Calculated properties

At the RPBE on rescaled r²SCAN geometries level, an added carbon atom in amorphous Al60Ti40 (in one cell, at the highest saddle of the easiest endless path, with nearby atoms Al 1.99, Ti 2.01, Ti 2.02, Al 2.03 Å away, without zero-point energy) (remark: not checked against measurements; for H in metallic glasses such barriers are mostly above the measured ones; a learned potential made the glass) shows an activation energy of permeation (per atom, from diamond) of 0.80 eV and an activation energy of diffusion of 1.76 eV.

At the DFT-r2SCAN level, an extra Cl atom in amorphous Ta50C25N25 (in one cell, at the highest saddle of the easiest endless path, with nearby atoms Ta 2.29, Ta 2.32, C 2.40, Ta 2.41, C 2.54, C 2.59, N 2.59, C 2.62 Å away, without zero-point energy) (remark: not checked against measurements; for H in metallic glasses such barriers are mostly above the measured ones; a learned potential made the glass) shows an activation energy of permeation (per atom, from Cl2 gas) of 4.40 eV.

At the RPBE on rescaled r²SCAN geometries level, an extra H atom in amorphous Ti47N33O20 (in one cell, at the highest saddle of the easiest endless path, with nearby atoms Ti 1.92, Ti 2.11, O 2.17, Ti 2.27, Ti 2.45 Å away, without zero-point energy) (remark: not checked against measurements; for H in metallic glasses such barriers are mostly above the measured ones; a learned potential made the glass) shows an activation energy of permeation (per atom, from H2 gas) of 1.32 eV and an activation energy of diffusion of 1.59 eV.

According to DFT-r2SCAN, an added carbon atom in amorphous WN (in one cell, at the highest saddle of the easiest endless path, with nearby atoms W 1.92, N 1.94, W 1.98, W 2.14 Å away, without zero-point energy) (remark: not checked against measurements; a cell of the glass isn't fully settled; the settled glass's own saddles weren't calculated, which makes the barrier unsure; for H in metallic glasses such barriers are mostly above the measured ones; a learned potential made the glass) has an activation energy of permeation (per atom, from diamond) of 3.32 eV.